First-principles data

Experiment gives ZnGeP2 (I-42d) a formation enthalpy of -96.7 kJ/mol. Within r²SCAN, ZnGeP₂ (P4̄m2) is found to have a formation enthalpy of -0.26 eV/atom.